Cs2MgCl4 (001) surface (space group No. 139), 8.4 Å film | TPSS (remark: doubtful: it includes the strain energy of another functional's geometry) | surface energy: 0.05 J/m²
Zr2Ge (100) surface (space group No. 139), 3.9 Å film | hybrid DFT (HSE06) (remark: doubtful: it includes the strain energy of another functional's geometry) | surface energy: 1.86 J/m²
MgZn2Al2 (100) surface (space group No. 139), 9.7 Å film | TM (remark: doubtful: it includes the strain energy of another functional's geometry) | surface energy: 1.26 J/m²
PtGaSi (100) surface (space group No. 129), 10.3 Å film | DFT (PBEsol) | surface energy: 1.28 J/m²
RbKPtTe2 (space group Imm2), (100) surface, 8.0 Å film | hybrid DFT (HSE06) (remark: doubtful: it includes the strain energy of another functional's geometry) | surface energy: 0.70 J/m²
CaZrNi2Sb2 (space group R3m), (11-20) surface, 8.7 Å film | r²SCAN+rVV10 (remark: doubtful: it includes the strain energy of another functional's geometry) | surface energy: 1.51 J/m²
Pd2NiAu3Sn6 (110) surface (space group No. 12), 8.1 Å film | MACE-MPA-0 (machine-learned potential) | surface energy: 0.71 J/m²
TiRhGe (10-10) surface (space group No. 194), 11.2 Å film | r²SCAN+D3(BJ) | surface energy: 2.39 J/m²
In3AlN2As2 (010) surface (space group No. 8), 5.5 Å film | PET-MAD-S 1.6 (machine-learned potential) | surface energy: 0.60 J/m²
orthorhombic calcium titanium trioxide (001) surface, 5.3 Å film | MACE-MPA-0+D3(BJ) (machine-learned potential) | surface energy: 1.28 J/m²
Pb2SeTe (space group P4/nmm), (110) surface, 9.4 Å film | DFT (r2SCAN) | surface energy: 0.21 J/m²
BaPtNiAl5 (100) surface (space group No. 44), 4.1 Å film | WC (remark: doubtful: it includes the strain energy of another functional's geometry) | surface energy: 1.37 J/m²
ZrTa3Ga2 (space group Fmm2), (110) surface, 8.9 Å film | DFT (PBEsol) | surface energy: 2.38 J/m²
Pb4SSe2Te (001) surface (space group No. 12), 21.3 Å film | DFT (PBEsol) | surface energy: 0.49 J/m²
Co2Pt2Ni3 (11-20) surface (space group No. 166), 3.9 Å film | PET-OMat-S (machine-learned potential) | surface energy: 2.16 J/m²
La3Mn2N5 (space group Immm), (100) surface, 3.6 Å film | hybrid DFT (HSE06) (remark: not the ground state; doubtful: it includes the strain energy of another functional's geometry) | surface energy: 0.62 J/m²
CaY2Se4 (110) surface (space group No. 74), 8.7 Å film | DFT (PBEsol) | surface energy: 0.45 J/m²
BeZnSe2 (space group Pmn21), (010) surface, 7.6 Å film | hybrid DFT (HSE06) | surface energy: 0.39 J/m²
Cu5Ge (100) surface (space group No. 12), 7.6 Å film | DFT (LDA) (remark: doubtful: it includes the strain energy of another functional's geometry) | surface energy: 1.66 J/m²
MoIr4Cu3Al4 (100) surface (space group No. 5), 4.1 Å film | vdW-DF (remark: doubtful: it includes the strain energy of another functional's geometry) | surface energy: 2.08 J/m²
IrRh3 (100) surface (space group No. 139), 7.6 Å film | DFT (LDA) (remark: doubtful: it includes the strain energy of another functional's geometry) | surface energy: 3.21 J/m²
Co2Cu2Al (space group R-3m), (10-11) surface, 4.4 Å film | HSEsol (remark: doubtful: it includes the strain energy of another functional's geometry) | surface energy: 0.72 J/m²
NbMoCo4 (space group P-3m1), (10-10) surface, 12.1 Å film | HSEsol (remark: doubtful: it includes the strain energy of another functional's geometry) | surface energy: 2.83 J/m²
Ca3VN3 (001) surface (space group No. 63), 10.0 Å film | MACE-MPA-0 (machine-learned potential) | surface energy: 0.67 J/m²
Na2TlNbO4 (100) surface (space group No. 121), 11.8 Å film | DFT (r2SCAN) (remark: doubtful: it includes the strain energy of another functional's geometry) | surface energy: 0.56 J/m²
CdO (cadmium monoxide) (space group No. 194), (0001) face, 4.7 Å film | DFT (r2SCAN) | surface energy: 0.64 J/m² [experiment: CdO (Fm-3m): mean surface energy = 0.5 J/m² (rough surface enthalpy from heat of dissolution of powder, heat of solution calorimetry)]
L12 PtNi3 (space group Pm-3m), (311) surface, 6.5 Å film | WC (remark: doubtful: it includes the strain energy of another functional's geometry) | surface energy: 2.81 J/m²
RuPt3 (space group P4/mmm), (110) surface, 9.7 Å film | DFT (LDA) (remark: doubtful: it includes the strain energy of another functional's geometry) | surface energy: 2.74 J/m²
Co2PtNi2Al5 (110) surface (space group No. 123), 8.0 Å film | DFT (PBEsol) | surface energy: 1.97 J/m²
Pb6Se5Te (10-10) surface (space group No. 164), 7.5 Å film | PET-OMAD-S (machine-learned potential) | surface energy: 0.42 J/m²
TaNbC (11-20) surface (space group No. 156), 6.2 Å film | SevenNet-0 (machine-learned potential) | surface energy: 2.96 J/m²
In2Ga3As3Sb2 (100) surface (space group No. 44), 6.3 Å film | PET-OMat-S+D3(BJ) (machine-learned potential) | surface energy: 0.64 J/m²